Q: What does DFT-LDA give for Fe1 Mn1 Zn2 in I4/mmm (pressure: 3 GPa)?
A: The net magnetization is 1.20 μ_B/atom.

Q: What does CAM-B3LYP give for Ca1 Cs2 Mn2 Te4 in C2/m (+2.4% equibiaxial strain in (010))?
A: The net magnetization is 0.00 μ_B/atom.